Calculated properties

| Compound | Space group | Case | Functional | Remark | Computed bandgap energy [eV] | measured |
|---|---|---|---|---|---|---|
| LaCeIr2Ga6 | Amm2 | - | PBEsol | - | 0.0 | - |
| AlInGa2O6 | Cm | - | LDA | - | 2.3 | - |
| LaHfTaO6 | P42nm | - | HSE06 | - | 4.9 | - |
| Nb3C | #71 | - | SCAN+rVV10 | - | 0.0 | - |
| GaAl3SbAs3 | R3m | -3.6% uniaxial strain along [1-100] | WC | - | 0.0 | - |
| Ba3NP | #194 | - | HSE06 | - | 1.6 | - |
| CuAu-type InGaAs2 | - | +3% [001] uniaxial strain, lateral dimensions fixed | SCAN+rVV10 | - | 0.0 | Ga0.5In0.5As (alloy): band gap 0.8 eV (polycrystal, 100 K, direct, n = 5e16 to 2.5e18 cm-3, photoconductivity) |
| SrHSBr | #186 | - | TPSS | - | 4.5 | - |
| Ga2AlNP2 | #119 | (001) plane strained biaxially by -3.6%, remaining dimensions unchanged | LDA (VWN) | - | 0.5 | - |
| RbPBr6 | C2/m | on the lattice of RbPCl6 | HSE12 | doubtful | 1.5 | - |
| Mg2Zn3S5 | I4/mmm | - | HSE06 | - | 1.2 | - |
| IrPt3Si8 | #221 | - | HSE06 | - | 0.0 | - |
| GaGe2Sb | I-42d | at 1.5 GPa | HSE06 | - | 0.4 | - |
| Hf2S | #194 | - | GW (G0W0 from PBEsol) | - | 0.0 | - |
| Cs2CoS2F | P-3m1 | +2.25% uniaxial strain along [0001] | HSE06 | - | 2.3 | - |
| Sc2TiAuC | P4/mmm | at 4 GPa | LDA | - | 0.0 | - |